Calculated properties

The Be-Si pair (BeGa–SiGa) in GaAs (charge 0, atom: As with 1 Be at 2.34 Å, 1 Si at 2.39 Å and 2 Ga at 2.48 Å, 2.3 Å from the defect) was studied in r2SCAN, where its net Bader charge on As in the ground state equals -0.94 e and its shift in the QTAIM atomic charge of As from its value in the defect-free crystal equals -0.27 e.